double perovskite Ba2ScNbO6 (Fm-3m) was studied in HSE, where its computed VBM–CBM gap equals 4.3 eV.

NaLiCaI4 (Pnma) was studied in r²SCAN, where its cell volume per atom equals 38 Å3/atom.

Within r²SCAN, the (101) facet of ScRhB2 (Pnma) is found to have an electron work function of 2.8 eV.

Within HSE, magnesium orthotellurate (R-3) is found to have a computed direct band gap of 5.34 eV.

Within DFT-LDA, the (100) facet of CeNiGe3 (I4mm) is found to have a γ_surf of 1.1 J/m².

Within the study of a defect (r2SCAN, against HSE06's band edges), an oxygen vacancy in monoclinic lanthanum tantalate is found to have an energy of formation of the defect with the Fermi energy at the gap centre, in the growth limit that favours it of -1.43 eV.

Within HSE06, as a correction to r2SCAN+rVV10, the (100) facet of MgAl2Te4 (I-4) (atoms: as cut, against: water) is found to have a HSE06-calculated ionization energy (IE) of 6.69 eV and an electron affinity (EA) from the HSE06 hybrid functional of 3.75 eV.

tin tungstate (P21/c) was studied in HSE, where its magnetic moment per atom equals 0.0 μB per atom.

SmAu2Si2 (I4/mmm) was studied in r²SCAN, where its shear elastic modulus equals 54 GPa and its Young's modulus equals 142 GPa.

La29As24Te4Se3 (C2/m) was studied in r2SCAN+rVV10, where its Wulff shape flatness equals 1.06, its weighted surface energy γ̄ (Wulff shape) equals 0.75 J/m², its 5 nm particle formation energy equals -1.657 eV atom⁻¹ and its equilibrium crystal shape (ECS) sphericity Ψ equals 0.81.

The (10-10) facet of lutetium bismuthide (P63/mmc) was studied in r²SCAN (remark: on (10−10), with the saddle 0.19 eV below the gas), where its activation barrier E_a for dissociative adsorption of NH3(g) calculated with the r2SCAN functional equals 0.00 eV.

yttrium disilicate (Fd-3m) was studied in r²SCAN, where its calculated density equals 5.17 g/cm³ and its energy of cohesion equals 6.76 eV atom⁻¹. Experiment gives Y2Si2O7 (phase not stated) a density of 4.06 g/cm³.

The (210) facet of HfCoP (Pnma) (non-spin-polarized) was studied in r²SCAN, where its γ_surf equals 2.0 J/m².

Within r²SCAN, cubic perovskite SrVO3 is found to have a largest atom-resolved magnetic moment of 0.82 μB, a saturation magnetization of 0.21 T, a spin polarization ratio at the Fermi energy (absolute value) of 99 % and an energy of the lowest non-ferromagnetic order relative to the ferromagnetic state of 4 meV per magnetic atom.

Within r²SCAN, BeSn3O7 (P63) is found to have a calculated density of 6.26 g/cm³ and an energy of cohesion of 5.00 eV atom⁻¹.

Zr19Te21 (P31m) was studied in r²SCAN, where its cell volume per atom equals 25 Å3/atom.

Within r²SCAN, V5Ni2Ge (Pmm2) is found to have a mean energy for a set of vacant lattice sites of 1.95 eV.

The (100) surface of Rb4BaCaH8 (Pmna) was studied in r²SCAN, where its γ_surf equals 0.1 J/m².

Within GGA-PBEsol, Pt6ZnGa5 (P-62m) is found to have a bulk modulus K of 158 GPa.

The (010) facet of strontium orthosilicate (Pnma) was studied in r²SCAN, where its γ_surf equals 1.0 J/m².

Within r2SCAN+rVV10, PbNb2Mo4S12 (Pnnm) is found to have an E_f of -1.0 eV atom⁻¹.

Within r2SCAN+rVV10, ZnTi4Se8I (R3m) is found to have an E_f of -1.1 eV atom⁻¹.

Ba2Nd2Fe4O11 (Cmmm) was studied in r2SCAN+U, where its Wulff shape elongation equals 1.04, its Wulff shape flatness equals 1.02, its relative area of the most exposed facet family in the Wulff construction equals 30 %, its weighted surface energy γ̄ (Wulff shape) equals 1.16 J/m², its 5 nm particle formation energy equals -2.485 eV atom⁻¹ and its equilibrium crystal shape (ECS) sphericity Ψ equals 0.92.

Within r²SCAN, Li6Mg6In6Te17Se (P1) is found to have a Young's modulus of 31 GPa.

The (001) facet of ZrSb3 (P21/m) was studied in r2SCAN+D4, where its electron work function equals 4.3 eV.

Within r²SCAN, CrTi2VN4 (I-4m2) is found to have a shear elastic modulus of 186 GPa and a Young's modulus of 455 GPa.

LaCo2AsN (Cmcm) was studied in r²SCAN, where its cell volume per atom equals 15 Å3/atom.

SrLaZnSbO6 (P21) was studied in r²SCAN, where its magnetic moment per atom equals 0.0 μB per atom.

KHf20HTe8 (P1) was studied in r2SCAN+rVV10, where its E_f equals -0.5 eV atom⁻¹.

Sc2CI2 (P-3m1) was studied in r2SCAN+rVV10, where its magnetic moment per atom equals 0.0 μB per atom.

Sr16CuHf7O32 (P2/m) was studied in PBE0 (remark: the magnetic order is undecided), where its largest atom-resolved magnetic moment equals 0.63 μB and its saturation magnetization equals 0.01 T.

The (001) facet of Zr2Ge2PS (P4mm) (slab: large) was studied in learned potential, on a structure that it relaxed and DFT didn't, where its ΔE_H* (MLFF energy and relaxation, not DFT-relaxed) equals -0.68 eV, its ΔE_S* (MLFF energy and relaxation, not DFT-relaxed) equals -0.80 eV and its E_ads(H) − E_ads(S) from an MLIP (MLIP-relaxed structure, no DFT relaxation) equals 0.12 eV.